Calculated properties

With DFT-HSE06, we obtain for sulfur replacing oxygen (3-fold site) in fergusonite lutetium tantalate (C2/c) (1 out of 16) an energy of substitution of 4.36 eV.
With PBEsol+D3, we obtain for germanium replacing bismuth in Ba2LuBiO6 (C2/m) (1 out of 4) (remark: doubtful: it includes the strain energy of another functional's geometry) an energy of substitution of -0.95 eV.
With DFT-r2SCAN, we obtain for magnesium replacing copper (site 2 of 3) in CoNi3Cu4 (P4mm) (1 out of 16) an energy of substitution of -0.04 eV.
With rVV10, we obtain for Al substituting for Sn in Hf2SnS3Se3 (P3m1) (1 in 4) an energy of substitution of -0.83 eV.
With BEEF-vdW, we obtain for cadmium replacing aluminum in Sc9ZrAl2 (P4/mmm) (1 out of 4) an energy of substitution of 0.54 eV.
Calculations on scandium replacing titanium (site 2 of 2) in Ti4InC2P (P-6m2) (1 out of 16) with DFT-HSE06 yield an energy of substitution of 0.45 eV.
With DFT-HSE06, we obtain for hafnium replacing niobium in NbFe4Rh (F-43m) (1 out of 4) (remark: doubtful) an energy of substitution of -0.96 eV.
With AM05, we obtain for lithium replacing silver in LaRhAgGa2 (Cmme) (1 out of 6) (remark: doubtful: it includes the strain energy of another functional's geometry) an energy of substitution of 0.11 eV.
With DFT-r2SCAN, we obtain for zinc replacing lead in rock salt lead telluride (1 out of 16) an energy of substitution of 0.59 eV.
Calculations on Li substituting for Cu in CaY2Cu (P4/mmm) (1 in 8) with DFT-HSE06 yield an energy of substitution of 0.76 eV.
Calculations on gold replacing palladium in PdCuAl2 (Fm-3m) (1 out of 8) with r²SCAN+rVV10 yield an energy of substitution of 1.37 eV.
Calculations on zinc replacing manganese (10-fold site) in MnRhBi3 (C2/m) (1 out of 6) with DFT-r2SCAN yield an energy of substitution of -0.10 eV.